{"formula": "NaAlF4", "sg": "Cmcm", "case": "(100) surface, ending in NaAlF4 over NaAlF4, from the bulk band edges", "xc": "r2SCAN", "ionization energy [eV]": 8.5}
{"formula": "Cu₂CdSiSeS₃(001) surface", "sg": "Cm, No. 8", "case": "terminated by half a layer of Cu over SeS, from the bulk band edges", "xc": "HSE06", "ionization energy [eV]": 5.4}
{"formula": "MnGa₂F₆(010) surface", "sg": "C2/c, No. 15", "case": "terminated by 2 F over 2 F, from the bulk band edges", "xc": "HSE06", "ionization energy [eV]": 9.3}
{"formula": "LiGaSiO₄(110) surface", "sg": "Pna2₁, No. 33", "case": "terminated by Li over O and LiO, from the bulk band edges", "xc": "r2SCAN", "ionization energy [eV]": 7.8}
{"formula": "cristobalite-type BAsO4", "sg": "I-4", "case": "(112) surface, ending in O over BAs, from the bulk band edges", "xc": "HSE06", "ionization energy [eV]": 11.8}
{"formula": "double perovskite Ba2YSbO6", "sg": "Fm-3m", "case": "(100) surface, ending in O over 2 Ba, from the bulk band edges", "xc": "r2SCAN", "ionization energy [eV]": 4.3}
{"formula": "Ca₃SeS₂(10-11) surface", "sg": "P-3m1, No. 164", "case": "terminated by half a layer of Ca over S, Ca and Se, from the bulk band edges", "xc": "HSE06", "ionization energy [eV]": 4.9}
{"formula": "HgAs₂(0001) surface", "sg": "P-3m1, No. 164", "case": "terminated by Hg over As, from the bulk band edges", "xc": "r²SCAN+rVV10", "ionization energy [eV]": 4.7}